First-principles data

compound & space group & case & method & result \\
\hline
TaNbTiVSe₈ & P1̄ & - & PET-OMat-S (machine-learned potential) & V/N 21.9 Å3/atom \\
Ga3Al5N3As5 & Cm & neutral Ga vacancy (next to 2 As and 2 N), 32-atom cell & PBE+D3(BJ) & calculated largest E_g near the Fermi energy 0.619 eV; calculated ε(lowest unoccupied) − ε(highest occupied) 0.000 eV \\